Simulation summary

CoInGa₂O₆ [C2/c, no. 15]
functional: r2SCAN+U
3d orbital population per Co atom (occupied states): 6.7
cobalt 3d band centre (filled states only, valence band top at zero): -4.67 eV
5s orbital population per In atom (occupied states): 0.5
indium 5s band centre (filled states only, valence band top at zero): -4.96 eV
5p orbital population per In atom (occupied states): 0.7
indium 5p band centre (filled states only, valence band top at zero): -3.34 eV

K₂EuSi₄O₁₀F [P2₁/m, no. 11]
functional: DFT-r2SCAN
3p orbital population per Si atom (occupied states): 0.9
silicon 3p band centre (filled states only, valence band top at zero): -5.14 eV
2p orbital population per O atom (occupied states): 5.1
oxygen 2p band centre (filled states only, valence band top at zero): -3.19 eV
2p orbital population per F atom (occupied states): 5.6
fluorine 2p band centre (filled states only, valence band top at zero): -3.65 eV